Within r2SCAN, KMnSe<sub>2</sub> in #119 is found to have a density ρ of 3.92 g/cm³, an energy relative to competing phases of 115 meV per atom, a cohesive energy per atom of 3.26 eV atom⁻¹ and a Fermi-level density of states of 0.40 per eV per atom.

BaMg<sub>2</sub>Bi<sub>2</sub> in #164 was studied in r2SCAN, where its density ρ equals 5.85 g/cm³, its energy relative to competing phases equals -101 meV per atom and its cohesive energy per atom equals 2.80 eV atom⁻¹. Experimentally, BaMg2Bi2 (P-3m1) has a density of 5.95 g/cm³ (Al2CaSi2 type, X-ray density).

Within r2SCAN, Na<sub>2</sub>GeO<sub>3</sub> in #36 is found to have a density ρ of 3.36 g/cm³, an energy relative to competing phases of -60 meV per atom and a cohesive energy per atom of 4.37 eV atom⁻¹. As measured, Na2GeO3 (Cmc21) has a density of 3.31 g/cm³ (orthorhombic).

Ca<sub>6</sub>IrCu<sub>5</sub>As<sub>6</sub> in #189 was studied in HSE06, where its density ρ equals 5.42 g/cm³ and its energy relative to competing phases equals 51 meV per atom.

Within r2SCAN+rVV10, zinc blende ScP is found to have a density ρ of 2.45 g/cm³, an energy relative to competing phases of 577 meV per atom and a cohesive energy per atom of 5.01 eV atom⁻¹. In experiments on ScP (Fm-3m), the density is 3.28 g/cm³ (X-ray) and the cohesive energy is 1062 kJ/mol, or 5.503 eV per atom (heats of formation).

Within r2SCAN, Li<sub>2</sub>Ba<sub>4</sub>(O<sub>2</sub>)<sub>5</sub> in #14 is found to have a density ρ of 5.06 g/cm³ and a cohesive energy per atom of 4.38 eV atom⁻¹.

CaY6Mn5O18 in P1 was studied in r2SCAN+U, where its density ρ equals 5.44 g/cm³ and its energy relative to competing phases equals 33 meV per atom.

Mg3Cu2Al in Fd-3m was studied in r2SCAN, where its density ρ equals 3.81 g/cm³, its energy relative to competing phases equals -20 meV per atom, its cohesive energy per atom equals 2.95 eV atom⁻¹ and its Fermi-level density of states equals 0.24 per eV per atom.